Computed values

At the rev-vdW-DF2 level, Si₃H₈(ads) → SiH₃SiHSiH₃(ads) + H(ads) on iPr-dad-precovered (0.6 nm⁻²) Ni/Si-terminated NiSi(111) (1.54 nm² cell, iPr-dad: 1,4-diisopropyl-1,4-diazabutadiene) (remark: not checked against measurements; an adsorbed state may be short-lived) shows a ΔE of reaction with adsorbates at infinite separation of -1.34 eV. According to r2SCAN ΔSCF on r2SCAN+rVV10 geometries, a surface Si atom (bonded to 3 Si, and to C of the adsorbate; 1.9 Å below the adsorbate-free surface's top heavy atom) beside reacted AlMeCl2 (split into AlCl3 (with Cl from the slab, with no bond to the surface) and CH3 (on Si)) on Si(100)-(2×1), with one Cl on each dimer atom (coverage 0.85 per nm²) (remark: its lab check passed, but had no case like this; other products may be lower) has a Si 2p3/2 binding energy (referenced to the vacuum level of the adsorbate-free surface, calibrated to one measured line) of 105.21 eV, a Si 2p3/2 chemical shift referenced to the substrate's own Si 2p3/2 line of 0.29 eV, an initial-state contribution to the substrate-referenced silicon 2p3/2 binding-energy shift of 0.10 eV and a ΔBE_final(Si 2p3/2) vs. substrate peak of 0.19 eV. According to PBEsol on HSE06 geometries, interstitial H (charge +1; 0.9 Å into the amorphous Si3N4 from the interface; nearest its centre are H at 0.0 Å, N at 1.0 Å and N at 2.3 Å) in a stack of Si₃N₄/Si(001) stack (remark: atoms' shifts narrowly missed their lab check; one small model of the interface; a bond of the stack has broken) has an initial-state shift in the 1s binding energy of one nitrogen atom caused by the defect centered 1.0 Å away of 0.58 eV, an initial-state shift in the 1s binding energy of one nitrogen atom caused by the defect centered 2.3 Å away of 0.42 eV, a defect-induced initial-state Si 2p binding-energy shift averaged over 2 atoms 2.3 Å from the defect center of 0.41 eV, an initial-state shift in the 1s binding energy of one nitrogen atom caused by the defect centered 2.7 Å away of 0.58 eV, an initial-state shift in the 1s binding energy of one nitrogen atom caused by the defect centered 2.8 Å away of 0.31 eV and an initial-state shift in the 1s binding energy of one nitrogen atom caused by the defect centered 2.9 Å away of 0.35 eV. At the r2SCAN-D4/SMD//B3LYP-D4 with 12 explicit outer waters level, the aqueous equilibrium [Au(C3H3O4)(H2O)3]²⁺ ⇌ [Au(C3H3O4)(OH)(H2O)2]⁺ + H⁺ (ligand, in any protonation state: malonate) (remark: the same calculation in ωB97M-V/SMD missed its lab check; the method's mean absolute error on like measurements is 2.6 log units; a species may have a lower form) shows an acidity constant pK_a at 25 °C of -4.5. According to r2SCAN+rVV10, wurtzite Zn₀.₆₇Mg₀.₃₃O(0001) sandwiched between short-circuited N-terminated MoN(0001) electrodes (8 cation planes thick, ordered alloy with zigzag chains of the rarer cation, NiAs-type MoN strained to fit the film, abrupt single-domain model) (remark: not checked against measurements) has a mean out-of-plane polar cation–anion displacement δ_z in the bulk crystal of 0.61 angstrom. According to r2SCAN+rVV10, SiH3(NMe2) adsorbed on bare GaP(110) (coverage 0.80 per nm², intact) has a deformation energy of the surface of 0.35 eV, an adsorbate preparation energy of 0.29 eV, an interaction energy (E_int) of the distorted fragments, adsorbate and surface of -1.66 eV and a ΔE_c,nl on adsorption (nonlocal dispersion term) of -0.38 eV. At the rev-vdW-DF2 level, CH3CHCH2 adsorbed on Al/Cu-terminated η2-CuAl(001) (axes b < c < a) shows an adsorption zero-point energy difference, adsorbed minus free state of 0.01 eV, a net Bader charge of the adsorbate of -1.32 e, a Δφ on adsorption at 1.23 nm² per adsorbate of 0.21 eV and a maximum harmonic vibrational wavenumber of the adsorbate of 2969 cm⁻¹. At the harmonic transition-state theory on r2SCAN+rVV10//rev-vdW-DF2 level, CCF₂(ads) → CCF(ads) + F(ads) on the Ir(100) surface (remark: the same calculation in rev-vdW-DF2 missed its lab check on barriers) shows a log10(k_f/s⁻¹) at 200 °C of 5.3, a log10(k_f/s⁻¹) at 300 °C of 6.6, a log10(k_f/s⁻¹) at 400 °C of 7.5 and a 300 °C reverse rate constant per site at unit coverages, log10(k/s⁻¹) of 3.0. According to r2SCAN+rVV10, a rearranged form of bare β-Si3N4(0001), after replacing 2.7 N per nm² by 3 Br each (1.50 nm² cell) (remark: a rebuilt layer, which a real surface needn't reach) has a mean Bader charge before the modification, lifted surface Si bonded to 3 Br of the added atoms of 3.05 e, a mean q_Bader(Si) after modification, lifted surface Si bonded to 3 added Br atoms of 2.86 e, a d_avg of uncleaved silicon–nitrogen back bonds before the surface is modified (surface Si subsequently raised and coordinated by 3 added Br) of 1.697 angstrom and an average length of the intact Si–N back bonds after surface modification (lifted surface Si bonded to 3 added Br) of 1.711 angstrom. At the RPBE on r2SCAN geometries level, Bi on Zr's site in amorphous Ni50Zr50 (mean over sites) (remark: not checked against measurements; a learned potential made the glass; only 2 sites gave a value) shows a substitutional formation energy referenced to bulk Bi and bulk Zr of 0.36 eV. According to rev-vdW-DF2, the reaction Rh(acac)(cod)* → Rh(cyclo[CH2CH2CHCHCH2CHCHCH])(acac)* + H* on Rh(100) (acac: acetylacetonate, cod: 1,5-cyclooctadiene) has a C–H distance in the transition state, breaking bond of 1.50 angstrom, a magnitude of the imaginary frequency at the transition state in the rigid-slab approximation of 756 cm⁻¹, a q_ads(TS), net Bader charge of -0.54 e and a ZPE correction to E_a,fwd of -0.17 eV. According to HSE06 hybrid DFT, a Si atom (bonded to 1 H at 1.49 Å and 3 Si at 2.31 to 2.33 Å; bonded to the added H; 2.1 Å into the Si from the interface) at a Si vacancy with added H (charge 0; spin moment 1 μB; 3.0 Å into the Si from the interface) in a stack of SiO₂ film on the Si(001) substrate in model 3 (remark: one small model of the interface; atoms move off their sites) has a ground-state IAO charge of Si of -0.01 e.